{"formula": "interstitial fluorine (F) at the coincident interface between N-terminated wurtzite AlN(000-1) and Al3Sc(111)", "case": "one solute atom per 1.16 nm², matched at 4:13 surface cells, rotated by 13.9°, AlN strained by 3.2% and 3.2%", "xc": "DFT-r2SCAN", "remark": "not checked against measurements; an idealized interface, with no sites tried inside the AlN; the conductor would break within itself first; the fracture surfaces are metastable", "free-surface segregation energy from an interstitial site in bulk Al3Sc (negative if bound) (solute on the Al3Sc fracture surface) [eV]": -3.26}
{"formula": "orthorhombic InPd2", "sg": "Pnma", "xc": "DFT-PBEsol", "lattice constant a [Å]": 5.6242, "lattice constant b [Å]": 4.179, "lattice constant c [Å]": 8.2518}